| Formula | Symmetry | Theory | Remark | Formation energy [eV per atom] |
|---|---|---|---|---|
| SnPbC2 (tin lead carbide) | P3m1 | DFT-LDA | doubtful: it includes the strain energy of another functional's geometry | 1.2 |
| PtNb2Te6 (platinum niobium telluride) | C2/m | r2SCAN+rVV10 | doubtful: it includes the strain energy of another functional's geometry | -0.5 |
| VSnSe2Te2 | P2/m | r2SCAN+D3(BJ) | not the ground state; doubtful: it relaxed to a cell whose proportions differ from the given one's by over 8% | -0.4 |
| PbZrP2O8 | C2/m | rSCAN | doubtful: it includes the strain energy of another functional's geometry | -2.7 |
| Al2TaC2 (aluminum tantalum carbide) | C2/c | hybrid DFT (HSE06) | doubtful: it includes the strain energy of another functional's geometry | 0.0 |
| HfZrCoSi2 | C2/m | MS-PBEl | doubtful: it includes the strain energy of another functional's geometry | -0.8 |
| PuIr3B2 | P6/mmm | DFT (PBEsol) | - | -0.6 |
| HfZrSiGe | P2_1/m | optB88-vdW | - | -0.7 |